A neutral S vacancy (site 3 of 3) in Pb6S5Se (space group P-3m1) (36-atom cell, from the pure elements) was studied in r2SCAN (remark: doubtful: it includes the strain energy of another functional's geometry), where its formation energy E_f equals 2.36 eV. The (11-20) surface of In5P2AsSb2 (space group R3m) (6.5 Å film) was studied in WC, where its CBM depth below vacuum equals 4.39 eV. SnCu2Ag (space group Pmn2_1) was studied in revPBE (remark: doubtful: it includes the strain energy of another functional's geometry), where its formation energy from the elements equals 0.13 eV atom⁻¹. A two-dimensional crystal of WSSe (space group Cm) (2 layers) was studied in LDA (remark: doubtful), where its CBM depth below vacuum equals 4.28 eV. Within PBEsol, a neutral C interstitial in MgAg (space group R-3m) (32-atom cell) is found to have a density of states N(E) averaged over approximately E_F ± 0.4 eV of 0.303 states/eV per atom. A neutral In vacancy in InAlP2 (space group P-4m2) (32-atom cell, from the pure elements) was studied in PET-OMat-S (machine-learned potential), where its formation energy E_f equals 4.18 eV. Within PBEsol, Y2ScLaO6 (space group Cm) (remark: doubtful: the cell and its end members may not have kept one structure) is found to have an E_mix (ref. LaYO3 and ScYO3, both C2/m) of 27.95 meV per atom. Hg2Th (11-20) (space group P6_3/mmc) (9.7 Å film) was studied in PBEsol, where its density of states N(E) averaged over approximately E_F ± 0.4 eV equals 0.948 states/eV per atom. Within PBEsol, a P_S center (site 3 of 4) in CdPb4S4Se (space group Cm) (25% P) is found to have a unit-cell parameter a of 13.65 Å, a b of 4.071 Å, a lattice constant c of 10.10 Å, an avg. dopant–NN distance (6 neighbors) of 2.825 Å and a volume change per atom of -1.829 %. Within MACE-MPA-0 (machine-learned potential), CrB-type zirconium monosilicide (0 0 1) (5.7 Å film) is found to have an E_surf of 1.92 J/m^2. Within PBEsol, vacancy-ordered double perovskite cesium hexachlorostannate is found to have a static dielectric constant ε_0 of 6.2. Al2Ga2SiO8 (0 0 1) (space group C2/m) (22.3 Å film) was studied in LDA, where its CBM depth below vacuum equals 5.28 eV.